When Ga adatom on a freestanding 2H-WS2 monolayer is calculated with HSE06, the favored charge state with the Fermi energy at the gap centre is 1 e, the highest stable charge state is 1 e and the q_min (stable charge states) is 0.00 e.